We ran r²SCAN+rVV10 on Fm-3m Al(110) on I4/mmm Pr2O2Te(103) (remark: this method failed a lab check: work of separation) and found that its work of separation is 0.973 J/m².